Simulation summary

| crystal | symmetry | system | functional | remark | result |
|---|---|---|---|---|---|
| Hf2Si0.5Ni0.5 | I4/mcm | random alloy | DFT-r2SCAN | - | formation enthalpy -0.51 eV atom⁻¹ |
| monoclinic Er3CoSi3 | #12 | (010) surface plane, Er3CoSi3 termination above Er3CoSi3 | DFT-r2SCAN | - | specific surface energy 1.81 J/m^2 |
| monoclinic Cu8O7 | #8 | (100) surface plane, O termination above O and Cu | DFT-r2SCAN | - | E_vac − EF 5.38 eV |
| rhombohedral PaOIBr | #160 | - | r2SCAN+rVV10 | - | volume per atom 25.4 A^3/atom |
| CoPdPt2O6 | Cmmm | (021) surface, ending in 2 O over O | r2SCAN+U | - | E_CBM − ESS (lowest unoccupied surface state) 0.47 eV; mean in-plane tensile surface stress 2.2 N/m |
| alpha-PbO2-type MgF2 | - | Cl_F, growth conditions most conducive to defect formation | r2SCAN with HSE06 band edges | - | midgap formation energy 1.27 eV |
| BaGa(BO3)F2 | P63/m | Er on Ba's site | r2SCAN with HSE06 band edges | - | number of unpaired electrons outside 4f shells in charge state +1 0.00; number of unpaired electrons outside 4f shells in charge state 0 1; number of unpaired electrons outside 4f shells in charge state -1 0.00 |
| tetragonal ordered Ba0.25Sr0.75TiO3 | #107 | - | DFT-r2SCAN | - | energy above hull (E_hull) 5 meV/atom; cohesive energy 6.45 eV atom⁻¹; calculated density 5.34 g/cm^3 |
| tetragonal Hf2CuSb3 | #115 | (001) surface plane, Sb termination above Hf | DFT-r2SCAN | - | specific surface energy 0.70 J/m^2 |
| tetragonal Ga2GeSe | #122 | Mg_Ga | DFT-HSE06 | further charges may be stable | trap level Et − Ev (-/0) 0.49 eV; trap depth Ec − Et (-/0) 0.71 eV |
| ZnO | - | interstitial Ta (Ta_i) diffusion, 5+ charge state | DFT-HSE06 | In r2SCAN a form with the displaced host atom further from the guest, or the host further rearranged, lies up to 0.8 eV below the lowest compact form | barrier to migration along the (0 0 1) plane 1.30 eV |
| LaAg(SeO4)2 | P-1 | (001) surface, ending in O over O and O, from the bulk band edges | DFT-HSE06 | - | electron affinity (EA) 3.64 eV |